Simulation summary

DFT (PBEsol) gives tetragonal PbTiO3 a calculated min. direct gap of 2.187 eV.
PBE0@PBE predicts that In2GaAl3N6 (Cm) has a calculated min. direct gap of 3.304 eV.
DFT-LDA gives hexagonal SnMoS4 (P-6m2) (+3% uniaxial strain along [0001]) (remark: doubtful: the gap is so narrow that the bands may be crossed or inverted) a calculated min. direct gap of 1.165 eV.
SCAN predicts that hexagonal MoSSe (P-6m2) (-0.8% uniaxial strain along [1-100]) has a calculated min. direct gap of 0.924 eV.